Calculated properties

| Crystal | Symmetry | Theory | 4d-projected electron count per Y site in the occupied bands | Occupied Y 4d band center relative to the Fermi level [eV] | 4d-projected electron count per Rh site in the occupied bands | Occupied Rh 4d band center relative to the Fermi level [eV] | 3p-projected electron count per Al site in the occupied bands | Occupied Al 3p band center relative to the Fermi level [eV] |
|---|---|---|---|---|---|---|---|---|
| Y2RhAl3 | P63/mmc | DFT (r2SCAN) | 2.1 | -2.28 | 8.4 | -2.78 | 2.3 | -3.02 |